[ωB97M-V//ωB97X-D3(BJ)] gas-phase dissociation Mo(CNMe)⁺ → Mo + CNMe⁺, CNMe: methyl isocyanide (remark: not checked against measurements): ΔE_diss(0 K) = 6.80 eV
[ωB97M-V//ωB97X-D3(BJ)] reaction LaHCl2⁺(g) → LaHCl⁺(g) + Cl(g) (remark: not checked against measurements): ΔE_diss(0 K) = 2.32 eV
[ωB97M-V//ωB97X-D3(BJ)] Ir(SiH3)(CO)3⁺ formation via neutral loss of CO from Ir(SiH3)(CO)4⁺ in the gas phase (remark: not checked against measurements; far from the other functionals): ΔE_diss(0 K) = 1.55 eV
[ωB97M-V//ωB97X-D3(BJ)] the gas-phase dissociation Fe(OAc)2⁺ → Fe(OAc) + OAc⁺ (rearranged) (remark: not checked against measurements; a ground state's spin is unsure): ΔE_diss(0 K) = 4.40 eV